First-principles data

| compound | case | theory | remark | log10 of the uptake rate on oxidised TiN over that on HfO2 (150 °C) | log10 of the uptake rate on oxidised TiN over that on HfO2 (250 °C) | log10 of the uptake rate on oxidised TiN over that on HfO2 (350 °C) |
|---|---|---|---|---|---|---|
| TiN(111) having a complete layer of O at the next N positions with H on one O in three, as against amorphous HfO₂ with 6.7 OH/nm² | initial uptake of tetrakis(dimethylamido)hafnium after the inhibitor butylphosphonic acid (100 Pa; a full layer wherever it stays), precursor at 10 Pa | transition-state theory on rev-vdW-DF2//r²SCAN+rVV10 (no better than guessing on published processes) | this method missed its lab check on sticking probabilities; first steps on ideal surfaces, not a film's selectivity; one patch of a glass that a learned potential made; this approach missed its lab check on selectivity; uptake on HfO2 is rough; uptake on oxidised TiN is rough | 9.7 | 10.1 | 10.3 |